formula & symmetry & system & theory & result \\
\hline
RuMn$_{2}$Si & F$\bar{4}$3m & (111) surface, outermost layer Mn, subsurface Si and, on the other side, outermost layer Mn, subsurface Ru & r²SCAN & surface energy γ̄ (mean of top and bottom surfaces) 1.76 J/m²; average tensile surface stress (τ$_{11}$ + τ$_{22}$)/2 2.4 N/m \\
Hf$_{3}$GeO$_{8}$ & I$\bar{4}$2m & self-trapped hole & r²SCAN & stabilisation energy of the self-trapped state 0.49 eV; height of the level above the top of the valence band 1.52 eV; energy cost of the lattice distortion 1.03 eV; barrier height for site-to-site hopping 0.22 eV \\
AlCr$_{2}$C MAX phase & - & V$_\text{Al}$ migration, path: the easiest & r2SCAN on a learned potential's paths & migration energy barrier 0.84 eV \\
BeCu$_{2}$SiS$_{4}$ & I$\bar{4}$2m & substitutional N impurity at the S site & r2SCAN with HSE06 band edges & acceptor ionization energy (0/−) 0.86 eV; (0/−) acceptor level below the conduction band 1.85 eV \\